InGaZnO4 in a low-density amorphous state at 4.75 g/cm³, O atom (bonded to 1 In and 2 Ga; 2.78 Å from the defect) at an O vacancy holding one H (charge +1; as H on metal; the missing O was bonded to 2 Ga and 1 Zn; nearest metals Ga at 1.7 Å, Ga at 1.9 Å, Zn at 2.3 Å, Ga at 3.6 Å and In at 3.8 Å) by HSE06 on r²SCAN geometries (remark: such values missed their lab check; a learned potential made the glass) => C_Q (e²qQ/h) of ¹⁷O 5.86 MHz
gaseous GaH2(AsH3), name: (arsine)dihydridogallium by binary-encounter-Bethe (BEB) theory on Hartree-Fock orbitals with an ωB97M-V threshold (remark: not checked against measurements) => total electron-impact ionization cross section Q_ion(50 eV) 9.28 Å², total electron-impact ionization cross section Q_ion(70 eV) 9.30 Å², total electron-impact ionization cross section Q_ion(100 eV) 8.67 Å², total electron-impact ionization cross section Q_ion(200 eV) 6.59 Å², total electron-impact ionization cross section Q_ion(500 eV) 3.87 Å², total electron-impact ionization cross section Q_ion(1000 eV) 2.39 Å²
isolated neutral Tc–Hg atom pair, lowest-lying state found, measured from the free-atom dissociation limit by scalar-relativistic PBE0 (remark: not checked against measurements) => interatomic potential at 1.5 Å 34.48 eV, interatomic potential at 1.6 Å 23.53 eV, interatomic potential at 1.8 Å 10.47 eV, interatomic potential at 2 Å 4.400 eV, interatomic potential at 2.2 Å 1.480 eV, interatomic potential at 2.4 Å 0.233 eV
bare (101) surface of anatase TiO2, ordered monolayer of the phosphonic acid C8H19O3P (R-PO(OH)2 → RPO3H* + H*, R = octyl, H* on a surface anion), 5.17 × 10¹⁴ molecules/cm², 2 per cell by rev-vdW-DF2 (remark: protons moved, so the layer isn't quite the equation's product) => number of gauche torsions along the tails, N_g 0 per cell, average number of bonds to the surface 1 per molecule, average O–Ti bond length (molecule–surface) 2.06 Å
β-ZrF4(100) with one extra ZrF4 unit, reaction ZrCl2* + 2 F* → ZrF2Cl2(g) at the added Zr atom (originally bonded to 6 F), lateral cell area of 1.54 nm² by RPBE//r²SCAN+rVV10 (remark: not checked against measurements) => energy change on desorption of the etch product -0.48 eV
first transition state in the aqueous cleavage of the Si-Si bond of Si(OH)F-Si on an edge of a ten-atom cage cut from silicon and capped with H, as on a (100) face (a cluster model of silicon) by OH⁻, 3 further explicit waters, etchant at 1 mol/L, associative path; at this point: Si-O forms and H transfer by B3LYP-D4/C-PCM => internuclear distance of the scissile Si–Si bond to the leaving group 2.356 Å, imaginary frequency magnitude 99 1/cm, Si···O distance for the bond being formed 2.337 Å, entering group–reaction centre–leaving group angle 83 deg
surface vacancy on fcc Al(311), unreconstructed surface, larger 132-site supercell by RPBE (remark: the same calculation in r2SCAN missed its lab check on pure metals' adatoms) => migration barrier along [0-11] 0.46 eV, hopping barrier across [0-11] 0.70 eV
ordered InAs0.25P0.75 [P-43m], interstitial tantalum atom, chemically ordered alloy by r²SCAN+rVV10 with HSE06 band edges + a hydrogenic model with r²SCAN's band mass (remark: a lower state may be missing; spin-orbit coupling matters here, and is left out; less sure for a partly filled d or f shell) => (0/+) CTL above the VBM 1.14 eV, (0/+) CTL below the CBM 0.01 eV